{"compound": "monoclinic ordered Ga0.125Al0.875P0.25As0.75", "space_group": "#6", "method": "r2SCAN", "hole effective mass (harmonic mean over directions) [m0]": 0.279}